Computed values

polar orthorhombic (Pca21) HfO2 with Y on 6.25% of the cation sites and P on 6.25% of the cation sites, stress-free, one quasi-random Hf28Y2P2O64 cell by r²SCAN (remark: not checked against measurements) -> mean electronic dielectric constant 4.49
tetragonal (P42/nmc) HfO2 with Ag on 6.25% of the cation sites and compensating vacancies on 4.69% of the O sites, stress-free, one quasi-random Hf30Ag2O61 cell by LDA (remark: not checked against measurements; the tetragonal cell is distorted, and is tetragonal only on average) -> mean electronic dielectric constant 5.14
polar orthorhombic (Pca21) HfO2 with Ca on 6.25% of the cation sites and W on 6.25% of the cation sites, stress-free, one quasi-random Hf28Ca2W2O64 cell by r²SCAN+rVV10 (remark: not checked against measurements) -> mean electronic dielectric constant 4.83
polar orthorhombic (Pca21) Hf0.5Zr0.5O2 with Mg on 6.25% of the cation sites and Nb on 12.5% of the cation sites, stress-free, one quasi-random Hf13Zr13Nb4Mg2O64 cell by LDA (remark: not checked against measurements) -> mean electronic dielectric constant 5.48